{"compound": "film of Pb(111) on MgF₂(110)", "method": "r²SCAN+rVV10", "interface spacing [Å]": 2.60}
{"compound": "film of W(110) on LiF(110)", "method": "r²SCAN+rVV10", "interface spacing [Å]": 2.24}
{"compound": "film of TiAl(101) on polar orthorhombic hafnia-structured ZrO₂(100)", "method": "r²SCAN+rVV10", "interface spacing [Å]": 1.37}
{"compound": "film of Zr(0001) on Sc₂O₃(110)", "method": "r²SCAN+rVV10", "interface spacing [Å]": 1.32}